Calculated properties

Compound & Space group & System & Functional & Remark & Result \\
\hline
solution equilibrium [Al(H₂O)₆]^3+ + C₉H₆NO^- <=> [Al(C₉H₆NO)(H₂O)₄]^2+ + 2 H₂O with water as the solvent & - & ligand, in any protonation state: 8-hydroxyquinolinate & r²SCAN-D4/SMD//B3LYP-D4 with no outer waters & the same calculation in ωB97M-V/SMD missed its lab check; the method's mean absolute error on like measurements is 10.1 log units & log10 of the binding constant at 25 °C 23.1 \\
adsorbed Cu monomer on I-modified Pt(111) (¼ ML I) & - & - & transition-state theory on RPBE & not checked against measurements; the added element's arrangement is assumed; the prefactor is assumed, and may be tenfold off & rate per path of hopping in the easiest direction (25 °C) 2.4e+06 s⁻¹; rate per path of hopping in the easiest direction (100 °C) 5.9e+07 s⁻¹; rate per path of hopping in the easiest direction (250 °C) 2.4e+09 s⁻¹; rate per path of hopping in the easiest direction (400 °C) 2e+10 s⁻¹ \\
IrAl & Pm3̄m, cubic & Ge diffusing by the vacancy mechanism, on Al's site, paired with a vacancy of Al & r²SCAN & this method missed its lab check; the ideal crystal is unstable in this method; an upper bound & activation energy of diffusion at a fixed vacancy concentration 2.11 eV \\
WC & P6̄m2, hexagonal & WC-type structure, under a constant hydrostatic pressure of 8 GPa, in tension along [0001], other stresses relaxed, stress and strain counted from the hydrostatic state & r²SCAN & not checked against measurements; in r2SCAN an instability sets in before the peak & ideal tensile strength (first peak of the true stress) 119.0 GPa; engineering tensile strain at the peak stress 27.5 % \\
polar-oriented GaN with SiO₂ overlayers & - & O atom (bonded to 3 Si at 1.76 to 1.79 Å; 2.4 Å from the defect's centre; 1.3 Å into the amorphous SiO2 from the interface at the N face (000-1) of GaN) at an O vacancy (charge +2; 2.7 Å into the amorphous SiO2 from the interface at the N face (000-1) of GaN) in a stack & HSE06 & one small model of the interface & intrinsic-atomic-orbital (IAO) charge of O (ground state) -0.81 e \\
formation of HCl and SiH₂F(OSiH₃) from SiH₂F(SiH₃) and HOCl in aqueous solution & - & undissociated molecules at 1 mol/L in pure water, no explicit solvent & PBE0-D3(BJ)/SMD//B3LYP-D4 & checked against only a few measurements & Gibbs energy of reaction at 25 °C -425.8 kJ/mol \\
bare bixbyite In2O3(111) & - & surface In atom (bonded to 5 O, and to Cl of the adsorbate; 1.1 Å below the adsorbate-free surface's top heavy atom; one of 3 alike) beside reacted HfCl4 (split into Cl3Hf (on In and O) and Cl (on In)), coverage 0.56 per nm² & PBEsol ΔSCF on r²SCAN+rVV10 geometries & its lab check passed, but had no case like this; other products may be lower & core-level In 3d5/2 binding-energy shift (relative to the substrate's own line) 0.43 eV \\
bare Cu(100) & - & surface Cu atom (bonded to 8 Cu, and to O of the adsorbate; 0.1 Å above the adsorbate-free surface's top heavy atom; one of 4 alike) beside intact adsorbed OH, coverage 0.99 per nm² & r²SCAN+rVV10 & - & shortest bond length Cu-Cu 2.47 Å; longest bond length Cu-Cu 2.60 Å; bond length Cu-O (to the adsorbate) 2.14 Å \\
aqueous scission of the silicon–germanium bond in SiH(OH)₂-GeH₃ (a molecular model for SiGe) by HF in the presence of H₃O⁺ & - & 3 further explicit waters, etchant at 1 mol/L, its parts already together, associative path & PBE0-D3(BJ)/SMD//B3LYP-D4 & this method missed its lab check; ωB97M-V's barriers for Ge and SiGe are far above those from measured etch rates & Gibbs energy barrier at 25 °C (largest rise from the reactants or any minimum reached first) 79.3 kJ/mol; log10 of the Eyring rate per bond in s⁻¹ (25 °C, 1 mol/L of preassociated etchant) -1.1 \\
cubic GaAs & - & Si interstitial migration, path: the lowest for long-range travel, charge 0 & r²SCAN & a rival form or path lies close; this method missed its lab check & lowest principal value of the saddle's elastic dipole less the ground state's orientation average (positive if it expands the crystal) -2.8 eV; middle principal value of the saddle's elastic dipole less the ground state's orientation average (positive if it expands the crystal) -2.2 eV; highest principal value of the saddle's elastic dipole less the ground state's orientation average (positive if it expands the crystal) 1.6 eV \\
amorphous InGaZnO₄ with a low mass density of 4.75 g cm⁻³ & - & O vacancy with one H 4.1 Å away (charge 0; as H on metal; the missing O was bonded to 1 In and 2 Ga; the metals nearest to the vacant site are In at 1.7 Å, Ga at 2.3 Å, Zn at 2.3 Å, Zn at 3.8 Å and Ga at 3.8 Å) & HSE06 on r²SCAN geometries & not checked against measurements; a learned potential made the glass; this form is never the stable one in HSE06 & standard deviation of the whole ESR pattern from In, Ga and H hyperfine splittings 576.7 mT; standard deviation of the whole ESR pattern from In, Ga and H hyperfine splittings (without the nucleus that adds most) 5.3 mT; participation ratio of the spin (as a share of a cell of about 170 atoms) 0.024 \\
a-In-Zn-O (cation ratio In:Zn = 2:1) & - & O atom (bonded to 1 In and 3 Zn at 1.93 to 2.27 Å), defect-free, quenched sample 8 & r²SCAN with semicore states & such values missed their lab check; a learned potential made the glass; the sign means little, as η is near 1 & quadrupole coupling C_Q of ¹⁷O 1.93 MHz \\
AlN (101̄0) bearing one F on every topmost Al atom and one H on every topmost N atom & - & recoil ejection of AlF from the surface, kick along the outward normal to the group AlF as a whole, which has 3 Al-N bonds to the surface and whose Al lies 1.56 Å below the highest atom, 0.93 nm² cell at 0 K, one trajectory after a recoil of 14.74 eV & r²SCAN molecular dynamics & - & magnetic moment within the AlF's atomic spheres (at 86.9 fs) 0.18 μB; magnetic moment within the AlF's atomic spheres (at 116.44 fs) 0.06 μB \\
4H-SiC & - & (B_C–P_Si) defect complex, 4H polytype, charge +1, spin 1/2, on the quasi-cubic site of C and the quasi-cubic site of Si, about C1 symmetry, nucleus: Si with 4 C at 1.88 to 1.91 Å, 4.78 Å from the atom with the most spin, mean of 2 alike & HSE06 & - & net spin on the atom (in its Voronoi cell) 0.012 electrons; net s spin on the atom (in its PAW sphere) -0.001 electrons; net p spin on the atom (in its PAW sphere) 0.007 electrons; net d spin on the atom (in its PAW sphere) 0.006 electrons \\
C_Si near the 4H-SiC(112̄0)/SiO₂ interface & - & 0.9 Å into the 4H-SiC from interface 1, at a site bonded to 3 C + 1 O & TASK & one site in one model; one charge is only metastable; the same calculation in HSE06 missed its lab check & transition level above valence band of 4H-SiC (+2/+1) -0.98 eV; transition level above valence band of 4H-SiC (+1/0) -0.43 eV; transition level above valence band of 4H-SiC (-1/-2) 3.14 eV \\
otherwise clean Si0.25Ge0.75(001)-2×1 & - & band of the Si-H stretch of SiH bonded to two Ge and Si (2 modes per cell) at the reacting site before the step H* + H* → H2(g) (at the two atoms of one dimer (Si-H and Si-H)), 2.5 nm² cell & PBEsol & not checked against measurements; rough, from few k-points & infrared intensity (per cell, summed over both in-plane directions) 27 km/mol \\
Mo(110) with subsurface interstitial P & - & 1.8 P atoms/nm², most stable site 2.15 to 4.3 Å deep & rev-vdW-DF2 & in this small cell a structure with slid planes lies lower & height of P above the clean surface's top atoms -4.25 Å; distance from P to the nearest Mo 2.14 Å; Bader charge of P -0.81 e \\
bromine-doped 2H-MoTe₂ (P63/mmc) at a doping level of 2.6×10²⁰ atoms/cm³ (1% Te-site substitution) & - & bulk layered crystal, periodic array of neutral dopants, at the undoped r2SCAN+rVV10 lattice, site symmetry m, no spin-orbit coupling & LAK on r²SCAN+rVV10 geometries & not checked against measurements; another form is close in energy, and other methods may prefer it; other states lie between the host-like edges & computed change in the band gap on doping (between the host-like band edges) 0.009 eV \\
O vacancy near the interface of Hf₀.₅Zr₀.₅O₂/SiO₂ on the Si(001) substrate & - & 2.1 Å into the amorphous SiO2 from interface 2, the first interface of SiO2 with Hf0.5Zr0.5O2, at a site bonded to 2 Si & HISS & one site in one model; one charge is only metastable; includes a wider rearrangement of the stack; not converged with the cell's size; the same calculation in HSE06 missed its lab check & transition level above valence band of Si (+1/0) -0.35 eV \\
alpha-Al2O3 & R-3c & Mg on Al's site next to N on O's site, charge +1, C1 symmetry, local vibrational mode: the only one, mainly a stretch of O-N & HSE06 at r²SCAN's lattice & its lab check passed, but had no case like this; may lie within the host's longitudinal optical band & harmonic wavenumber 985 cm-1 \\
CuAl₂ & I4/mcm, tetragonal & random substitution of aluminum by sulfur, 2.9 per 100 lattice sites, or 4% of the Al sites & PBEsol & many defects may have changed form on relaxing & density of states at the Fermi level 0.32 states/(eV atom) \\
clean Ru(0001) & - & C atom (bonded to 3 H and N; one of 4 alike) of intact adsorbed Hf(NEtMe)4, coverage 0.63 per nm² & r²SCAN ΔSCF on r²SCAN+rVV10 geometries & not checked against measurements & core-level C 1s binding-energy shift (relative to C bonded to 3 H and N in gaseous Hf(NEtMe)4, a mean over 4 such atoms, after adding the adsorbate-free surface's work function) -0.35 eV; initial-state part of the C 1s shift (relative to C bonded to 3 H and N in gaseous Hf(NEtMe)4, a mean over 4 such atoms, after adding the adsorbate-free surface's work function) 2.06 eV; final-state (screening) part of the C 1s shift (relative to C bonded to 3 H and N in gaseous Hf(NEtMe)4, a mean over 4 such atoms, after adding the adsorbate-free surface's work function) -2.41 eV \\
amorphous In-Ga oxide (In:Ga = 1:5) & - & Ga atom (bonded to 4 O at 1.80 to 1.88 Å) (the higher in coupling of 2 such), defect-free, quenched sample 4 & r²SCAN with semicore states & such values missed their lab check; a learned potential made the glass & quadrupole coupling C_Q of ⁷¹Ga 26.8 MHz \\
a-In–Ga–Zn–O with cation ratio In:Ga:Zn = 2:1:3 & - & Zn atom (bonded to 4 O at 1.93 to 2.16 Å) (the higher in coupling of 2 such), defect-free, quenched sample 6 & r²SCAN with semicore states & such values missed their lab check; a learned potential made the glass & quadrupole coupling C_Q of ⁶⁷Zn 23.1 MHz \\
amorphous SiO₂ surface model (OH coverage = 4.1 nm⁻²) & - & band of the O-H stretch of hydrogen-bonded OH bonded to Si (the higher in wavenumber of 2 such; one mode per cell) at the reacting site before the step O-H* + O-MoCl4* → (O)2MoCl3* + HCl (earlier: MoCl5 binds at O-H and loses Cl as HCl), 1.5 nm² cell & PBEsol & not checked against measurements; one small patch, and a learned potential made the glass & infrared intensity (per cell, field normal to the surface) 6.0 km/mol \\
TiBr₄ adsorbed on a silicon-terminated C54 TiSi₂(111) surface already carrying 3.7 N(CH₃)₂ per square nanometer & - & 1.36 nm² cell & rev-vdW-DF2 & this method missed its lab check on clean surfaces; an adsorbed state may be short-lived & adsorption energy (negative if bound) -0.71 eV \\
monoclinic ZrO₂ & P2₁/c, monoclinic & Cr_Zr, charge 0, spin 1, about C1 symmetry, nucleus: O with 1 Cr at 1.79 Å and 2 Zr at 2.25 to 2.27 Å, 1.79 Å from the atom with the most spin & DD-PBE0 on HSE06 geometries & - & isotropic ¹⁷O hyperfine coupling a 5.71 MHz; axial ¹⁷O hyperfine coupling b (A∥ = a + 2b) -7.22 MHz; quadrupole coupling eQVzz/h of ¹⁷O 3.43 MHz; net spin on the atom (in its Voronoi cell) -0.054 electrons \\
cubic diamond (C) & - & (B_C–O_C) defect complex, in its lowest form at each charge & HSE06 & - & lowest principal value of the elastic dipole (positive if it expands the crystal) (charge 0) 2.7 eV; middle principal value of the elastic dipole (positive if it expands the crystal) (charge 0) 3.5 eV; highest principal value of the elastic dipole (positive if it expands the crystal) (charge 0) 26.8 eV \\
H diffusion in Rh toward the stepped (211) surface & - & 1.4 H atoms/nm², from its most stable site 2.15 to 4.3 Å deep to that up to 2.15 Å deep, no tunneling & BEEF-vdW + harmonic transition-state theory on rescaled rev-vdW-DF2 geometries and vibrations & the same calculation in rev-vdW-DF2 missed its lab check & log10 of the rate constant in s⁻¹ (200 °C) 7.7; log10 of the rate constant in s⁻¹ (300 °C) 8.5; log10 of the rate constant in s⁻¹ (400 °C) 9.2 \\
three-step thermal ALD of iridium on the Ir(111) surface with an IrCp(COD)–O₂–NH₃ pulse sequence & - & doses: 10 Pa for 2 s then 100 Pa for 10 s then 100 Pa for 10 s, with 5 s purges, cod: 1,5-cyclooctadiene & a mean-field microkinetic model on rev-vdW-DF2 (worse than guessing on published processes) & this model missed its lab check; the model has no sink for the precursor's carbon, so any that stays limits growth; self-limited growth & net Ir growth per cycle (300 °C) 0.44 atoms/nm² \\
the second intermediate in the aqueous cleavage of the Si-Si bond of SiH2-Si on an edge of a ten-atom cage cut from silicon and capped with H, as on a (100) face (a cluster model of silicon) by HF & - & 3 further explicit waters, etchant at 1 mol/L, associative path; at this point: with the bond broken and a new group on the center & ωB97M-V/SMD//B3LYP-D4 & - & Si-Si Wiberg bond order (bond to the leaving group) 0.36; intrinsic atomic orbital charge on the central Si 0.79 e; intrinsic atomic orbital charge on the leaving Si -0.34 e; Si-F Wiberg bond order (new bond) 0.48 \\
C-type Dy2O3 & - & Rh on Dy's site, on the 8a site with 6 O neighbours at a mean 2.28 Å & r²SCAN & the spin is unsure & unpaired electrons outside 4f shells (charge -3) 1; unpaired electrons outside 4f shells (charge -4) 0.0 \\